DFT results

## Mg4Se7O [R3]
PBEsol results
conduction-band effective mass: 0.56 m_0

## Rb2NaIrO6 [Fm-3m]
r²SCAN results
conduction-band effective mass: 1.05 m_0

## CdSnGeO4 [Pmc2_1]
PBEsol results
remark: doubtful
conduction-band effective mass: 0.67 m_0

## Tl2Ti2O7 [C2/m]
r²SCAN results
conduction-band effective mass: 0.77 m_0